{"compound": "ZrSc₃LaSe₈", "space_group": "No. 166", "method": "a learned potential, Reuss's bound at 300 K, on a structure that the potential relaxed and DFT didn't", "bulk modulus in the Reuss approximation at 300 K computed with a machine-learned force field [GPa]": 47.2}